Calculated properties

bare Pt(111) surface, reaction Hf(MeCp)2Me(OMe) → C14H19HfO* + H* (by C-H scission; Hf(MeCp)2Me(OMe) = methoxo(methyl)bis(methylcyclopentadienyl)hafnium), 1.07 nm² surface unit cell; rev-vdW-DF2//r2SCAN+rVV10 (remark: r2SCAN+rVV10 missed its lab check on barriers; its electronic state is in doubt); surface reaction barrier starting from the adsorbed state: 0.91 eV; transition-state energy relative to the separated reactants: -0.83 eV
bare Cu(111), reaction Ru(EtCp)2 → Ru(EtCp)* + EtCp* (Ru(EtCp)2 = bis(ethylcyclopentadienyl)ruthenium) at a full inhibitor layer of p-toluidine (bound by toluidine → C7H8N* + ½ H2; 4.0 per nm²), 1.48 nm² cell, gas at 10 Pa; transition-state theory on optB88-vdW//r2SCAN+rVV10 (remark: not checked against measurements; a surface atom is drawn up, over an unknown barrier; from a constrained structure, not a true saddle; the final products' energy is unknown; the inhibitors move aside, over an unknown barrier; with estimated vibrations); log10 of the site-normalised net rate (s⁻¹) at 150 °C, parallel reactions not considered: -35.7; log10 of the site-normalised net rate (s⁻¹) at 250 °C, parallel reactions not considered: -29.0; log10 of the site-normalised net rate (s⁻¹) at 350 °C, parallel reactions not considered: -24.4
(0001) surface of wurtzite CoO bearing 5.7 bridging OH groups per square nanometre, representing cobalt native oxide, reaction Ru(cymene)(chd) → C16H21Ru* + H* (by C-H scission, and then H2O leaves to the gas, taking the surface's OH with it; Ru(cymene)(chd) = (1,3-cyclohexadiene)(p-cymene)ruthenium), surface cell area 1.40 nm², p = 10 Pa; transition-state theory on rev-vdW-DF2//r2SCAN+rVV10 (remark: this method missed its lab check on sticking probabilities; a lower path may exist; this method nearly closes the oxide's gap; with estimated vibrations); Arrhenius activation energy referenced to the adsorbed state at 250 °C: 1.15 eV; lg(k/s⁻¹) for the reaction starting from the adsorbed state, 250 °C: 1.1; log10 of the back-reaction rate constant in s⁻¹ at 250 °C: 7.8; log10 of the reaction probability at 250 °C: -9.4
bare W(110) surface, reaction WF6 → WF5* + F* at a full inhibitor layer of aniline (bound by aniline → C6H6N* + ½ H2; 2.7 per nm²), 1.48 nm² surface unit cell; optB88-vdW//r2SCAN+rVV10 (remark: not checked against measurements; the inhibitors move aside, over an unknown barrier; the top may be a constrained point on the way into the layer); transition-state energy relative to the separated reactants: -0.73 eV; increase in TS energy caused by the inhibitor, relative to the uninhibited surface, each at its best site: 0.92 eV
bare Mo(110) surface, reaction [C2H5O]* + Ru(tmm)(CO)3 → [C2H5O]Ru(tmm)(CO)2* + CO (Ru(tmm)(CO)3 = tricarbonyl(trimethylenemethane)ruthenium) at a full inhibitor layer of ethanol (bound by EtOH → C2H5O* + ½ H2; 5.9 per nm²), less one molecule per cell,, surface cell area 1.54 nm², p = 10 Pa; transition-state theory on r2SCAN+rVV10 (remark: not checked against measurements; a lower path may exist; from a constrained structure, not a true saddle; the reference layer relaxed to a lower form; the top may be a constrained point on the way into the layer; with estimated vibrations); Arrhenius activation energy referenced to the adsorbed state at 250 °C: 0.92 eV; lg(k/s⁻¹) for the reaction starting from the adsorbed state, 250 °C: 4.6; log10 of the reaction probability at 250 °C: -9.6
TiN (100), bare, tricarbonyl(trimethylenemethane)ruthenium adsorbed on a full inhibitor layer of phenylphosphonic acid (bound by PhPO3H2 → PC6H6O3* + ½ H2; 4.5 per nm²), less one molecule per cell,, surface cell area 1.78 nm², p = 10 Pa; transition-state theory on rev-vdW-DF2//r2SCAN+rVV10 (remark: not checked against measurements; with estimated vibrations); log₁₀ of the equilibrium fractional surface coverage of the undissociated molecule at 250 °C, reactions excluded: -9.9
amorphous HfO<sub>2</sub> film surface with an areal OH density of 6.7/nm², reaction [C4H9S]* + GaMe3 → Me* + [C4H9S]GaMe2 (GaMe3 = trimethylgallium) at a full inhibitor layer of butanethiol (bound by BuSH + OH* → C4H9S* + H2O; 3.3 per nm²), surface cell area 1.19 nm², p = 10 Pa; transition-state theory on r2SCAN+rVV10 (remark: not checked against measurements; from a constrained structure, not a true saddle; one patch of a glass that a learned potential made; the products lie above the transition state; with estimated vibrations); log10 of the site-normalised net rate (s⁻¹) at 150 °C, parallel reactions not considered: -5.7; log10 of the site-normalised net rate (s⁻¹) at 250 °C, parallel reactions not considered: -5.2; log10 of the site-normalised net rate (s⁻¹) at 350 °C, parallel reactions not considered: -4.8
OH/H<sub>2</sub>O-terminated GaN(0001), with OH on 3/4 and H<sub>2</sub>O on 1/4 of the topmost Ga atoms, reaction O-H* + MoO2Cl2 → O-MoOCl2(OH)*, surface cell area 1.05 nm², p = 10 Pa; transition-state theory on ωB97M-V//r2SCAN+rVV10 (remark: r2SCAN+rVV10 missed its lab check on sticking probabilities; includes a rearrangement of the surface; other bonds change too; the polar slab has an unscreened field; the product can fall back, so it assumes a further step that takes 1 s; the slab has a lower form; with estimated vibrations); log10 of the site-normalised net rate (s⁻¹) at 150 °C, parallel reactions not considered: -7.3; log10 of the site-normalised net rate (s⁻¹) at 250 °C, parallel reactions not considered: -7.8; log10 of the site-normalised net rate (s⁻¹) at 350 °C, parallel reactions not considered: -9.1; log10 of the site-normalised net rate (s⁻¹) at 450 °C, parallel reactions not considered: -10.1
amorphous Al<sub>2</sub>O<sub>3</sub> film surface with an areal OH density of 7.2/nm², reaction O-H* + AsH3 → O-AsH2* + H2 (with that O pulled off the surface in the product's settled form, so that the unit has no bond to the surface), surface cell area 1.11 nm², p = 10 Pa; transition-state theory on rev-vdW-DF2//r2SCAN+rVV10 (remark: this method missed its lab check on sticking probabilities; a lower path may exist; one patch of a glass that a learned potential made; the slab has a lower form); Arrhenius activation energy referenced to the adsorbed state at 250 °C: 1.66 eV; lg(k/s⁻¹) for the reaction starting from the adsorbed state, 250 °C: -4.9; log10 of the reaction probability at 250 °C: -17.7
amorphous SiO2 with 4.1 OH per nm², HfCl4 adsorbed on a full inhibitor layer of benzoic acid (bound by PhCOOH + OH* → C7H5O2* + H2O; 3.4 per nm²), less one molecule per cell,, 1.45 nm² cell; transition-state theory on ωB97M-V//r2SCAN+rVV10 (remark: not checked against measurements; one patch of a glass that a learned potential made; the slab has a lower form; with estimated vibrations); Arrhenius activation energy for molecular desorption (250 °C): 1.66 eV; log10 of the rate coefficient for molecular desorption in s⁻¹ at 150 °C: -1.5; log10 of the rate coefficient for molecular desorption in s⁻¹ at 250 °C: 2.3; log10 of the rate coefficient for molecular desorption in s⁻¹ at 350 °C: 4.8
hydroxylated rutile SnO<sub>2</sub> (110) slab with 4.7 terminal OH/nm² and 4.7 bridging OH/nm², reaction O-H* + MoO2Cl2 → O-MoO2Cl* + HCl, 1.29 nm² surface unit cell; r2SCAN+rVV10 (remark: sensitive to the slab's thickness); d<sub>TS</sub>(H–Cl) of the bond formed in the reaction: 1.44 angstrom; d<sub>TS</sub>(Mo–O) of the bond formed in the reaction: 1.95 angstrom; d<sub>TS</sub>(O–H) of the bond cleaved in the reaction: 1.40 angstrom; d<sub>TS</sub>(Mo–Cl) of the bond cleaved in the reaction: 2.78 angstrom; lower limit on the imaginary-mode wavenumber at the TS: 504 cm^-1; zero-point vibrational energy (ZPVE) correction to the transition-state energy vs separated reactants: -0.15 eV
bare Ru(0001) surface, reaction Ru(tmm)(CO)3 → Ru(tmm)(CO)2* + CO* (Ru(tmm)(CO)3 = tricarbonyl(trimethylenemethane)ruthenium) at a full inhibitor layer of (dimethylamino)dimethyl(octyl)silane (bound by SiMe2(nOct)(NMe2) → SiC12H28N* + ½ H2; 1.9 per nm²), surface cell area 1.57 nm², p = 10 Pa; transition-state theory on rev-vdW-DF2//r2SCAN+rVV10 (remark: not checked against measurements; from a constrained structure, not a true saddle; the rate leaves out the wait in a deeper state, so may be far too fast; the top may be a constrained point on the way into the layer; with estimated vibrations); log10 of the site-normalised net rate (s⁻¹) at 150 °C, parallel reactions not considered: 0.0; log10 of the site-normalised net rate (s⁻¹) at 250 °C, parallel reactions not considered: -0.3; log10 of the site-normalised net rate (s⁻¹) at 350 °C, parallel reactions not considered: -0.5
OH-terminated a-Ta<sub>2</sub>O<sub>5</sub> (4.7 groups/nm²) following O–H* + Mo[NC(CH3)3]2[N(CH3)2]2(g) → O–Mo[NC(CH3)3]2[N(CH3)2]* + HN(CH3)2(g), reaction Mo(NtBu)2(NMe2)* + H2 → MoH(NtBu)(NHtBu)(NMe2)*, surface cell area 1.27 nm², p = 10 Pa; transition-state theory on HSE06-D3(BJ)//r2SCAN+rVV10 (remark: not checked against measurements; one patch of a glass that a learned potential made; the product can fall back, so it assumes a further step that takes 1 s; the reference surface relaxed to a lower form; the slab has a lower form; with estimated vibrations); log10 of the site-normalised net rate (s⁻¹) at 150 °C, parallel reactions not considered: -14.9; log10 of the site-normalised net rate (s⁻¹) at 250 °C, parallel reactions not considered: -11.6; log10 of the site-normalised net rate (s⁻¹) at 350 °C, parallel reactions not considered: -10.9; log10 of the site-normalised net rate (s⁻¹) at 450 °C, parallel reactions not considered: -11.0
hydroxylated m-ZrO<sub>2</sub>(-111), bridging OH coverage 4.5 nm⁻², MoCl5 adsorbed on a full inhibitor layer of ethanol (bound by EtOH + OH* → C2H5O* + H2O; 4.5 per nm²), less one molecule per cell,, surface cell area 1.33 nm², p = 10 Pa; transition-state theory on rev-vdW-DF2//r2SCAN+rVV10 (remark: not checked against measurements; with estimated vibrations); log₁₀ of the equilibrium fractional surface coverage of the undissociated molecule at 400 °C, reactions excluded: -3.5
amorphous WO<sub>3</sub> with 4.1 OH/nm² (model of the native oxide on W), reaction O-H* + MoCl5 → O-MoCl4* + HCl at a full inhibitor layer of ethanol (bound by EtOH + OH* → C2H5O* + H2O; 3.4 per nm²), less one molecule per cell,, surface cell area 1.46 nm², p = 10 Pa; transition-state theory on rev-vdW-DF2//r2SCAN+rVV10 (remark: not checked against measurements; a lower path may exist; from a constrained structure, not a true saddle; one patch of a glass that a learned potential made; the products lie above the transition state; with estimated vibrations); log10 of the site-normalised net rate (s⁻¹) at 250 °C, parallel reactions not considered: -4.9; log10 of the site-normalised net rate (s⁻¹) at 400 °C, parallel reactions not considered: -3.4; log10 of the site-normalised net rate (s⁻¹) at 550 °C, parallel reactions not considered: -2.5
amorphous MoO3 with 4.1 OH per nm² (a model of molybdenum's native oxide), carrying the product of Ru(cymene)(chd) → Ru(cymene)* + chd, reaction Ru(cymene)* + H2 → Ru(H2)* + cymene, 1.46 nm² cell, gas at 10 Pa; transition-state theory on HSE06-D3(BJ)//r2SCAN+rVV10 (remark: not checked against measurements; a lower path may exist; from a constrained structure, not a true saddle; one patch of a glass that a learned potential made; the precursor's own reaction is doubtful; with estimated vibrations); log10 of the reaction probability at 250 °C: -8.4
bare Co(0001), MoCl5 adsorbed on a full inhibitor layer of trimethoxy(propyl)silane (bound by Si(nPr)(OMe)3 → SiC6H15O3* + ½ H2; 1.4 per nm²), less one molecule per cell,, 1.47 nm² cell; rev-vdW-DF2//r2SCAN+rVV10 (remark: not checked against measurements; its electronic state is in doubt); adsorption energy for molecular (undissociated) adsorption, negative if favorable: -4.26 eV
amorphous Si3N4 with 4.3 NH2 and 4.3 NH per nm², carrying the product of N-H* + MoCp2H2 → N-MoH2(C5H5)* + CpH, H2 adsorbed, 1.16 nm² cell, gas at 10 Pa; transition-state theory on optB88-vdW//r2SCAN+rVV10 (remark: not checked against measurements; includes a rearrangement of the surface; one patch of a glass that a learned potential made; the slab has a lower form); log₁₀ of the equilibrium fractional surface coverage of the undissociated molecule at 250 °C, reactions excluded: -9.7
amorphous TiO<sub>2</sub> film surface with an areal OH density of 4.1/nm², reaction Ru(acac)2(CO)2 → Ru(acac)(CO)2* + acac* (Ru(acac)2(CO)2 = bis(acetylacetonato)dicarbonylruthenium), 1.46 nm² surface unit cell; ωB97M-V//r2SCAN+rVV10 (remark: r2SCAN+rVV10 missed its lab check on barriers; one patch of a glass that a learned potential made; the saddle may be that of another motion); transition-state energy relative to the separated reactants: -0.83 eV; largest barrier from a minimum on the path itself: 0.90 eV
bare tetragonal W2N(001), of the β-Mo2N type, reaction Ru(EtCp)2 → C14H17Ru* + H* (by C-H scission, on the surface's metal atoms; Ru(EtCp)2 = bis(ethylcyclopentadienyl)ruthenium) at a full inhibitor layer of (dimethylamino)trimethylsilane (bound by SiMe3(NMe2) → SiC5H14N* + ½ H2; 2.0 per nm²), less one molecule per cell,, 1.46 nm² cell, gas at 10 Pa; transition-state theory on optB88-vdW//r2SCAN+rVV10 (remark: not checked against measurements; an unconfirmed saddle; assumes that the H is carried off; its electronic state is in doubt; the slab has a lower form; with estimated vibrations); log10 of the site-normalised net rate (s⁻¹) at 150 °C, parallel reactions not considered: 4.2; log10 of the site-normalised net rate (s⁻¹) at 250 °C, parallel reactions not considered: 3.9; log10 of the site-normalised net rate (s⁻¹) at 350 °C, parallel reactions not considered: 3.1
θ-TaN(0001), with a full layer of NH in the places of the next N versus amorphous HfO2 with 6.7 OH per nm², initial uptake of tetrakis(dimethylamido)hafnium with no inhibitor, precursor partial pressure 10 Pa; transition-state theory on r2SCAN+rVV10 (no better than guessing on published processes) (remark: this method missed its lab check on sticking probabilities; first steps on ideal surfaces, not a film's selectivity; one patch of a glass that a learned potential made; this approach missed its lab check on selectivity); log₁₀ of the NH-covered TaN-to-HfO<sub>2</sub> uptake rate ratio at 150 °C: -7.1; log₁₀ of the NH-covered TaN-to-HfO<sub>2</sub> uptake rate ratio at 250 °C: -7.9; log₁₀ of the NH-covered TaN-to-HfO<sub>2</sub> uptake rate ratio at 350 °C: -8.4
amorphous-like RuO<sub>2</sub> layer on Ru(0001) with 3.8 surface OH per nm² (modelling Ru's native oxide), reaction C5H7O2* + H* → Hacac at a full inhibitor layer of acetylacetone (enol) (bound by Hacac + OH* → C5H7O2* + H2O; 2.5 per nm²), 1.57 nm² surface unit cell; r2SCAN+rVV10 (remark: a structure isn't fully relaxed; its electronic state is in doubt; one patch of a glass that a learned potential made; other bonds change too); d<sub>TS</sub>(H–O) of the bond formed in the reaction: 1.22 angstrom; d<sub>TS</sub>(O–H) of the bond cleaved in the reaction: 1.20 angstrom; O-Ru interatomic distance at the TS geometry (min. of 3 bonds broken in the reaction): 2.14 angstrom; longest oxygen–ruthenium distance in the transition state among the 3 such bonds broken in the reaction: 3.58 angstrom; lower limit on the imaginary-mode wavenumber at the TS: 983 cm^-1; zero-point energy correction to the activation energy: -0.18 eV
hydroxylated wurtzite ZnO(0001), with 5.6 bridging OH per nm², reaction Ru(EtCp)2 → Ru(EtCp)* + EtCp* (Ru(EtCp)2 = bis(ethylcyclopentadienyl)ruthenium) at a full inhibitor layer of aniline (bound by aniline + OH* → C6H6N* + H2O; 4.9 per nm²), 1.44 nm² cell, gas at 10 Pa; transition-state theory on r2SCAN+rVV10 (remark: not checked against measurements; from a constrained structure, not a true saddle; the polar slab has an unscreened field; with estimated vibrations); log10 of the attempt frequency for reaction from the adsorbed state in s⁻¹ at 250 °C: 13.6; lg(k/s⁻¹) for the reaction starting from the adsorbed state, 250 °C: -78.6
θ-TaN(0001) surface with NH at full coverage in place of the next N layer, aniline adsorbed, 0.89 nm² surface unit cell; transition-state theory on r2SCAN+rVV10 (remark: not checked against measurements; a structure isn't fully relaxed); Arrhenius activation energy for molecular desorption (250 °C): 0.51 eV; log10(A<sub>des</sub> / s⁻¹) for molecular desorption at 250 °C: 16.4; log10 of the rate coefficient for molecular desorption in s⁻¹ at 150 °C: 10.3; log10 of the rate coefficient for molecular desorption in s⁻¹ at 250 °C: 11.5; log10 of the rate coefficient for molecular desorption in s⁻¹ at 350 °C: 12.2; log10 of the rate coefficient for molecular desorption in s⁻¹ at 450 °C: 12.8
H-terminated Si<sub>0.5</sub>Ge<sub>0.5</sub>(100)-(2×1) (one H per dimer atom), reaction MoCl5 → MoCl5* (in which the surface's Si-Ge bond parts), 1.22 nm² surface unit cell; optB88-vdW//r2SCAN+rVV10 (remark: r2SCAN+rVV10 missed its lab check on barriers; a structure isn't fully relaxed; one random arrangement of the alloy; other bonds change too); surface reaction barrier starting from the adsorbed state: 0.95 eV; transition-state energy relative to the separated reactants: -0.03 eV
pristine Mo(110) against hydroxylated m-ZrO<sub>2</sub>(-111) carrying 4.5 μ-OH per nm², initial uptake of tricarbonyl(cycloheptatriene)molybdenum with no inhibitor, precursor partial pressure 10 Pa; transition-state theory on optB88-vdW//r2SCAN+rVV10 (no better than guessing on published processes) (remark: r2SCAN+rVV10 missed its lab check on sticking probabilities; first steps on ideal surfaces, not a film's selectivity; the limits are for a further step that takes 1 s or no time; this approach missed its lab check on selectivity; uptake on Mo(110) may be too high); lower bound on log10(r<sub>uptake</sub> on Mo(110) / r<sub>uptake</sub> on ZrO<sub>2</sub>) at 150 °C: 0.5; lower bound on log10(r<sub>uptake</sub> on Mo(110) / r<sub>uptake</sub> on ZrO<sub>2</sub>) at 250 °C: 1.5; lower bound on log10(r<sub>uptake</sub> on Mo(110) / r<sub>uptake</sub> on ZrO<sub>2</sub>) at 350 °C: 2.3; upper bound on log10 of the uptake-rate ratio, Mo(110) to ZrO<sub>2</sub>, at 150 °C: 10.2; upper bound on log10 of the uptake-rate ratio, Mo(110) to ZrO<sub>2</sub>, at 250 °C: 11.8; upper bound on log10 of the uptake-rate ratio, Mo(110) to ZrO<sub>2</sub>, at 350 °C: 12.8
OH/H-terminated Si(100)-(2×1) (one of each per dimer, all OH on the same side of the dimer row), MoCl5 adsorbed, 1.18 nm² surface unit cell; r2SCAN+rVV10 (remark: a lower, reacted state exists; includes a surface proton's move); shortest adsorbate–surface Mo–O distance (Mo of the adsorbate, O of the surface): 1.83 angstrom; shortest adsorbate–surface Cl–H distance (Cl of the adsorbate, H of the surface): 1.81 angstrom; Δd<sub>max</sub>(Mo–Cl)/d<sub>0</sub> upon adsorption: 14 %
bare C54-TiSi2(001), MoO2Cl2 adsorbed on a full inhibitor layer of bis(dimethylamino)dimethylsilane (bound by SiMe2(NMe2)2 → SiC4H12N* + C2H6N*; 1.3 per nm²), 1.57 nm² cell, gas at 10 Pa; transition-state theory on rev-vdW-DF2//r2SCAN+rVV10 (remark: not checked against measurements; the slab has a lower form; with estimated vibrations); log₁₀ of the equilibrium fractional surface coverage of the undissociated molecule at 400 °C, reactions excluded: 0.0